We ran PBE0-D3(BJ)//ωB97X-D3(BJ) on the gas-phase dissociative ionization e⁻ + InMe3(NHMe2) → InMe2(NHMe2)⁺ + CH3 + 2 e⁻ (remark: not checked against measurements) and found that its thermochemical threshold energy at 0 K is 7.65 eV.
We ran B2GP-PLYP-D3(BJ)//ωB97X-D3(BJ) on the dissociative attachment process e + CrOBr₂ → Br⁻ + CrOBr in the gas phase (remark: not checked against measurements; spin-contaminated) and found that its thermochemical threshold energy at 0 K is 0.29 eV.
When the gas-phase dissociative ionization e⁻ + Si(nBu)Cl3 → Si(nBu)Cl2 + Cl⁺ + 2 e⁻ is calculated with r2SCAN-D4//ωB97X-D3(BJ) (remark: not checked against measurements), the thermochemical threshold energy at 0 K is 17.71 eV.
We ran CCSD(T)//ωB97X-D3(BJ) on the gas-phase dissociative electron attachment e⁻ + HfEtCl2 → HfEtCl⁻ + Cl (remark: not checked against measurements) and found that its thermochemical threshold energy at 0 K is 4.30 eV.
We ran r2SCAN-D4//ωB97X-D3(BJ) on the gas-phase dissociative ionization e⁻ + SnMeI3 → SnI3⁺ + CH3 + 2 e⁻ (remark: not checked against measurements) and found that its thermochemical threshold energy at 0 K is 10.08 eV.
We ran B2GP-PLYP-D3(BJ)//ωB97X-D3(BJ) on the gas-phase dissociative ionization e⁻ + n-C4F9 → CF3CF2CF2CF + F⁺ + 2 e⁻ (parent molecule: nonafluorobutyl radical) (remark: not checked against measurements) and found that its thermochemical threshold energy at 0 K is 22.15 eV.
When the gas-phase dissociative ionization e⁻ + ZrCl(NMe2)2 → ZrCl(NMe2)⁺ + NMe2 + 2 e⁻ is calculated with B2GP-PLYP-D3(BJ)//ωB97X-D3(BJ) (remark: not checked against measurements), the thermochemical threshold energy at 0 K is 10.26 eV.
When the gas-phase dissociative electron attachment e⁻ + Ti(NH3) → Ti⁻ + NH3 is calculated with B2GP-PLYP-D3(BJ)//ωB97X-D3(BJ) (remark: not checked against measurements), the thermochemical threshold energy at 0 K is 0.72 eV.
When the gas-phase dissociative ionization e⁻ + POI → PI + O⁺ + 2 e⁻ is calculated with r2SCAN-D4//ωB97X-D3(BJ) (remark: not checked against measurements), the thermochemical threshold energy at 0 K is 19.91 eV.
When the gas-phase ion-pair formation e⁻ + SiF2I → SiF2⁺ + I⁻ + e⁻ is calculated with PBE0-D3(BJ)//ωB97X-D3(BJ) (remark: not checked against measurements), the thermochemical threshold energy at 0 K is 9.03 eV.
When the dissociative attachment process e + CClI → I⁻ + CCl in the gas phase is calculated with CCSD(T)//ωB97X-D3(BJ) (remark: not checked against measurements), the thermochemical threshold energy at 0 K is -1.04 eV.
We ran r2SCAN-D4//ωB97X-D3(BJ) on the gas-phase dissociative electron attachment e⁻ + AsCl2(OEt) → AsCl2⁻ + OEt (remark: not checked against measurements; a ground state's spin is unsure; a structure keeps a stray imaginary mode) and found that its thermochemical threshold energy at 0 K is 1.36 eV.
When the gas-phase dissociative electron attachment e⁻ + RhH(OAc)2 → Rh(OAc)2⁻ + H is calculated with PBE0-D3(BJ)//ωB97X-D3(BJ) (remark: not checked against measurements), the thermochemical threshold energy at 0 K is 0.96 eV.
We ran B2GP-PLYP-D3(BJ)//ωB97X-D3(BJ) on the gas-phase dissociative ionization e⁻ + AuMe3 → AuMe2 + CH3⁺ + 2 e⁻ (remark: not checked against measurements) and found that its thermochemical threshold energy at 0 K is 11.48 eV.
When the gas-phase dissociative ionization e⁻ + Rh(Me-amd)(cod) → Rh(cod) + Me-amd⁺ (rearranged) + 2 e⁻ (Me-amd: N,N'-dimethylacetamidinato, cod: 1,5-cyclooctadiene) is calculated with B2GP-PLYP-D3(BJ)//ωB97X-D3(BJ) (remark: not checked against measurements), the thermochemical threshold energy at 0 K is 12.23 eV.
When the gas-phase dissociative electron attachment e⁻ + IrF2Cl2 → IrF2Cl⁻ + Cl is calculated with r2SCAN-D4//ωB97X-D3(BJ) (remark: not checked against measurements; a ground state's spin is unsure), the thermochemical threshold energy at 0 K is 0.20 eV.